Relaxed structures from a DFT study of the reaction AlH3(N(CH3)3)* → AlH2(N(CH3)3)* + H* on Al-terminated θ-CuAl2(001) precovered with 0.5 iPr-amd per nm²

They can include metastable forms and reference structures, such as a clean host or a free molecule. Learned potentials proposed many of the starting structures, and made any amorphous part.

A slab (Al80C8Cu30H17N2), relaxed in rev-vdW-DF2 with the first 60 atoms held:
137
Lattice="13.5152 0 0 0 13.5152 0 0 0 25" pbc="T T F"
Al 2.275 0.068 6
Al 5.474 0.428 6
Al 13.447 2.275 6
Al 3.131 2.635 6
Al 7.681 2.771 6
Al 10.88 3.131 6
Al 5.338 4.978 6
Al 8.537 5.338 6
Al 13.087 5.474 6
Al 2.771 5.834 6
Al 10.744 7.681 6
Al 0.428 8.041 6
Al 4.978 8.177 6
Al 8.177 8.537 6
Al 2.635 10.384 6
Al 5.834 10.744 6
Al 10.384 10.88 6
Al 0.068 11.24 6
Al 8.041 13.087 6
Al 11.24 13.447 6
Cu 0 0 7.218
Cu 9.461 1.352 7.218
Cu 5.406 2.703 7.218
Cu 1.352 4.055 7.218
Cu 10.812 5.406 7.218
Cu 6.758 6.758 7.218
Cu 2.703 8.109 7.218
Cu 12.164 9.461 7.218
Cu 8.109 10.812 7.218
Cu 4.055 12.164 7.218
Al 3.987 0.924 8.435
Al 7.186 1.284 8.435
Al 11.736 1.419 8.435
Al 1.419 1.779 8.435
Al 9.393 3.627 8.435
Al 12.591 3.987 8.435
Al 3.627 4.122 8.435
Al 6.826 4.482 8.435
Al 1.284 6.33 8.435
Al 4.482 6.69 8.435
Al 9.033 6.826 8.435
Al 12.232 7.186 8.435
Al 6.69 9.033 8.435
Al 9.889 9.393 8.435
Al 0.924 9.529 8.435
Al 4.122 9.889 8.435
Al 12.096 11.736 8.435
Al 1.779 12.096 8.435
Al 6.33 12.232 8.435
Al 9.529 12.591 8.435
Cu 0 0 9.653
Cu 9.461 1.352 9.653
Cu 5.406 2.703 9.653
Cu 1.352 4.055 9.653
Cu 10.812 5.406 9.653
Cu 6.758 6.758 9.653
Cu 2.703 8.109 9.653
Cu 12.164 9.461 9.653
Cu 8.109 10.812 9.653
Cu 4.055 12.164 9.653
Al 2.29 0.086 10.807
Al 5.514 0.435 10.78
Al 13.413 2.277 10.783
Al 3.136 2.62 10.807
Al 7.696 2.757 10.848
Al 10.861 3.128 10.848
Al 5.337 4.975 10.813
Al 8.53 5.284 10.767
Al 13.089 5.492 10.806
Al 2.804 5.826 10.804
Al 10.725 7.672 10.816
Al 0.417 8.024 10.813
Al 4.987 8.215 10.797
Al 8.197 8.533 10.805
Al 2.631 10.393 10.807
Al 10.381 10.891 10.822
Al 0.088 11.225 10.814
Al 8.037 13.11 10.775
Al 11.226 13.421 10.798
Al 5.844 10.762 10.857
Cu 9.471 1.372 12.116
Cu 5.461 2.683 12.146
Cu 1.379 4.056 12.115
Cu 6.752 6.772 12.104
Cu 2.702 8.108 12.117
Cu 12.152 9.456 12.135
Cu 8.101 10.826 12.133
Cu 4.106 12.184 12.141
Cu 0.017 13.484 12.114
Cu 10.791 5.347 12.157
Al 3.928 0.961 13.047
Al 12.615 3.875 13.007
Al 6.982 4.489 12.987
Al 6.461 12.556 13.002
Al 11.767 1.395 13.072
Al 1.433 1.77 13.079
Al 3.67 4.157 13.074
Al 1.235 6.342 13.07
Al 4.471 6.654 13.074
Al 9.024 6.808 13.077
Al 12.258 7.158 13.083
Al 6.646 9.045 13.082
Al 9.848 9.311 13.074
Al 0.938 9.575 13.075
Al 4.159 9.878 13.086
Al 12.001 11.76 13.064
Al 1.809 12.048 13.078
Al 9.512 12.622 13.109
Al 7.384 1.565 13.436
Al 9.478 3.555 13.372
H 11.251 4.319 15.122
H 5.74 1.071 15.182
N 7.559 1.989 15.331
N 9.513 3.27 15.309
H 5.302 3.363 15.904
C 6.346 1.465 16.025
C 8.559 2.609 15.984
C 10.633 3.987 15.98
H 9.589 5.894 15.979
H 11.784 2.168 16.293
H 7.23 13.035 16.411
C 5.463 2.558 16.637
C 10.213 5.296 16.661
C 11.578 3.116 16.814
C 6.569 0.239 16.917
H 4.48 2.131 16.89
H 12.537 3.644 16.932
H 11.113 5.886 16.897
H 5.602 13.257 17.089
C 8.634 2.509 17.489
H 5.873 3.008 17.552
H 9.653 5.155 17.595
H 9.18 1.591 17.757
H 11.202 2.888 17.82
H 6.999 0.475 17.899
H 7.645 2.449 17.943
H 9.159 3.354 17.934
